N on O's site in amorphous In-Ga-Zn oxide (In:Ga:Zn = 5:1:6), charge +1, as N bonded to an O, with O bonded to Zn at 2.03 Å, In at 2.13 Å, In at 2.54 Å, and N bonded to Zn at 1.97 Å, In at 2.13 Å, In at 2.26 Å | DFT-r2SCAN (remark: a learned potential made the glass) | O-N bond length: 1.508 angstrom | maximum harmonic wavenumber ν̃_max of the defect atoms, host held fixed: 790 cm-1 | q_Bader of that O: -0.89 e | q_Bader of that N: -0.82 e
N on O's site in amorphous In-Ga-Zn oxide (In:Ga:Zn = 1:3:2), charge +1, as N bonded to an O, with O bonded to Zn at 1.99 Å, Ga at 2.04 Å, and N bonded to Ga at 1.88 Å, Zn at 1.96 Å, Zn at 1.97 Å | DFT-r2SCAN (remark: a learned potential made the glass) | O-N bond length: 1.496 angstrom | maximum harmonic wavenumber ν̃_max of the defect atoms, host held fixed: 856 cm-1 | q_Bader of that O: -0.90 e | q_Bader of that N: -0.91 e
N dopant at the O site of amorphous Ga-Zn-O with cation ratio Ga:Zn = 1:2, charge +1, as N bonded to an O, with O bonded to Ga at 1.94 Å, Zn at 2.07 Å, and N bonded to Zn at 1.93 Å, Zn at 1.97 Å, Zn at 2.02 Å | DFT-r2SCAN (remark: a learned potential made the glass) | O-N bond length: 1.560 angstrom | maximum harmonic wavenumber ν̃_max of the defect atoms, host held fixed: 697 cm-1 | q_Bader of that O: -0.93 e | q_Bader of that N: -0.89 e
nitrogen substituting for oxygen in amorphous InGaZnO4 with a low density of 5.53 g/cm³, charge +1, as N bonded to an O, with O bonded to Zn at 1.96 Å, In at 2.47 Å, and N bonded to Zn at 1.94 Å, Ga at 1.99 Å, In at 2.18 Å | DFT-r2SCAN (remark: a learned potential made the glass) | O-N bond length: 1.467 angstrom | maximum harmonic wavenumber ν̃_max of the defect atoms, host held fixed: 842 cm-1 | q_Bader of that O: -0.83 e | q_Bader of that N: -0.85 e